Simulation summary

Calculations on SnFe2I8 (C2/m) with r2SCAN+U+rVV10 yield a Weiss temperature θW of -149 K.
Calculations on AuEu3O6 (P-1) with DFT (r2SCAN) yield a hole effective density of states (Nv) at 300 K of 1.2e+20 per cm³, an energy separation to the next valence band of the same spin of 0.04 eV and a ΔE to VB top of opposite spin of 0.68 eV.
Calculations on AcPaMo2O8 (I-4) with r2SCAN+U yield an average Bader volume of Ac of 19.3 Å^3, an average Bader volume of Pa of 15.2 Å^3, an average Bader volume of Mo of 12.0 Å^3 and an average Bader volume of O of 12.8 Å^3.
With r2SCAN+U, we obtain for NiCr2Ti3(PO4)6 (P1) a pressure coefficient of the band gap dE_g/dP of -49.2 meV/GPa, a calculated band gap volume deformation potential of 6.19 eV, a calculated change in the smallest direct energy gap per unit volumetric strain of 6.16 eV, a d(log moment)/d(log volume) of 0.04 and a bulk modulus (K) of 126 GPa.
Calculations on SrAu2Sb (Cmcm) with DFT (r2SCAN) yield an absolute value of eQV_zz/h at the antimony nucleus of 133 MHz and a highest NQR transition frequency for Sb of 35.4 MHz.
Calculations on Mn4WSc (F-43m) with DFT (r2SCAN) yield an Im ε_inter at ħω = 3 eV of 18 and an Im ε_inter at ħω = 5 eV of 10.
With DFT (r2SCAN), we obtain for AgNi3Sr2As4 (P-4m2) a plasma frequency ωp of 3.71 eV, an RMS Fermi velocity of 5.12 ×10⁵ m/s, a resistivity–mean free path product (ρλ) of 19.0 ×10⁻¹⁶ Ω m², a lowest free-carrier plasma energy of 2.83 eV, a maximum Drude plasma frequency of 4.09 eV and a ρλ along the most favorable axis of 15.5 ×10⁻¹⁶ Ω m².
With hybrid DFT (HSE06), we obtain for Fr5PaO5 (C2/m) a calculated minimum direct energy gap of 2.38 eV, a calculated band gap in the presence of spin-orbit coupling of 2.15 eV and a calculated minimum direct band gap with spin-orbit coupling of 2.22 eV.